Q: What does r2SCAN+rVV10 give for cubic indium phosphide (111)B/cubic aluminum arsenide (111)A, fit 3 (remark: not checked against measurements)?
A: The valence-band edge of InP above that of AlAs is 0.13 eV and the conduction-band edge of InP above that of AlAs is -0.50 eV.